First-principles data

* LaRh [Pm-3m], (110) surface: PBE E_vac − EF 2.85 eV
* orthorhombic zinc aluminum arsenide (ZnAl8As9) [Imm2, #44], (010) facet: r2SCAN E_vac − EF 5.68 eV